Relaxed structures from a DFT study of an ordered monolayer of the phosphonic acid C4H11O3P (R-PO(OH)2 → RPO3H* + H*, R = butyl, H* on a surface anion) on bare rutile GeO2(110)

They can include metastable forms, forms that only their symmetry keeps from distorting, and reference structures, such as a clean host or a free molecule. Many lattices were held, and may come from another functional. Learned potentials proposed many of the starting structures, and made any amorphous part.

A slab (4 C, 16 Ge, 11 H, 35 O and 1 P atoms), relaxed in rev-vdW-DF2 with the first 24 atoms held:
67
Lattice="-5.9684 3.3609 0 -4.6508 -3.3609 0 0 0 42" pbc="T T F"
O -6.474 -0.84 1
O -4.149 0.84 1
Ge -5.311 0 2.066
Ge -2.986 1.681 2.066
O -4.167 -1.585 2.162
O -8.781 -0.097 2.163
O -1.841 0.096 2.162
O -6.456 1.584 2.163
Ge -2.327 -1.681 2.459
Ge -0.002 0 2.459
O -6.474 -0.841 3.44
O -4.149 0.84 3.44
O -2.328 -1.681 4.256
O -0.002 0 4.256
Ge -6.475 -0.841 5.282
Ge -4.149 0.84 5.282
O -4.598 -0.989 5.391
O -8.351 -0.693 5.39
O -2.272 0.692 5.391
O -6.026 0.988 5.39
Ge -3.49 -2.521 5.512
Ge -1.165 -0.841 5.512
O -2.328 -1.681 6.677
O -0.002 -0.001 6.677
O -6.471 -0.848 7.303
O -4.15 0.843 7.305
Ge -5.312 -0.002 8.522
Ge -2.985 1.679 8.53
O -4.191 -1.546 8.581
O -8.748 -0.136 8.573
O -1.873 0.133 8.576
O -6.431 1.541 8.57
Ge -8.294 1.679 8.637
Ge -5.97 3.357 8.609
O -6.47 -0.836 9.778
O -4.159 0.838 9.779
O -8.283 1.677 10.55
O -5.962 3.345 10.486
Ge -3.517 -2.533 11.728
O -4.603 -0.985 11.746
Ge -6.468 -0.863 11.713
O -8.345 -0.703 11.699
O -2.259 0.676 11.667
Ge -4.137 0.821 11.706
O -6.013 0.957 11.784
Ge -7.08 2.528 11.77
O -2.35 -1.634 12.999
O -10.59 0.005 12.967
O -6.624 -0.911 13.675
O -4.008 0.818 13.653
H -8.008 1.157 13.742
H -9.67 -0.247 14.144
P -7.858 -1.475 14.426
O -8.852 -0.287 14.8
H -1.282 -0.139 15.003
H -2.724 -0.896 15.701
C -1.949 -0.131 15.881
C -2.623 1.241 15.996
H -6.035 1.237 16.161
H -6.562 -1.364 16.374
H -3.477 1.215 16.694
C -1.137 -0.487 17.128
H -7.458 0.732 17.102
C -6.607 1.431 17.085
H -4.932 -3.151 17.209
H -5.958 1.197 17.944
H -1.753 -0.333 18.033
